DFT results

Task: estimate the DFT-r2SCAN result for cubic LiPdAl2 intermetallic (space group Fm-3m, No. 225) (crystal structure from r2SCAN).
Answer: ⟨v_F⟩ 11.6 ×10⁵ m/s

Task: estimate the DFT-HSE06 result for hexagonal BaIr2In9 intermetallic (space group P6/mmm, No. 191) (crystal structure from r2SCAN).
Answer: ⟨v_F⟩ 8.00 ×10⁵ m/s

Q: What does LAK give for tetragonal LuZn12 intermetallic (space group I4/mmm, No. 139) (crystal structure from r2SCAN)?
A: The ⟨v_F⟩ is 11.3 ×10⁵ m/s.

Q: What does DFT-HSE06 give for cubic Laves phase HfNi2 (crystal structure from r2SCAN)?
A: The ⟨v_F⟩ is 4.51 ×10⁵ m/s.

Task: estimate the DFT-HSE06 result for La2Ni5B4 (space group C2/m) (r2SCAN structure, axes b < c < a).
Answer: ⟨v_F⟩ 3.84 ×10⁵ m/s

Q: What does DFT-HSE06 give for orthorhombic V3GeC (space group Cmcm, No. 63) (crystal structure from r2SCAN, cell edges a, c, b in order of increasing length)?
A: The ⟨v_F⟩ is 3.81 ×10⁵ m/s.

Task: estimate the DFT-r2SCAN result for hexagonal ZrRhGa intermetallic (space group P-62m, No. 189) (crystal structure from r2SCAN).
Answer: ⟨v_F⟩ 3.99 ×10⁵ m/s

Q: What does r²SCAN with spin–orbit coupling give for YZnSn2 (space group P4/nmm) (r2SCAN structure)?
A: The ⟨v_F⟩ is 8.23 ×10⁵ m/s.